Simulation summary

We ran ωB97M-V//PBE0-D3(BJ) on the gas-phase reaction Te(OiPr)2 → Te(OiPr) + OiPr (remark: not checked against measurements) and found that its bond dissociation enthalpy at 298 K is 239.7 kJ/mol, its Gibbs energy of reaction at 298 K and 1 bar is 181 kJ/mol, its Gibbs energy of reaction at 500 K and 1 bar is 138 kJ/mol and its Gibbs energy of reaction at 700 K and 1 bar is 97 kJ/mol.
We ran PBE0-D3(BJ) on the gas-phase reaction Cr(C6H6)2 → Cr(C6H6) + C6H6 (remark: not checked against measurements) and found that its bond dissociation enthalpy at 298 K is 198.9 kJ/mol and its reaction entropy at 298 K and 1 bar is 251 J/(mol K).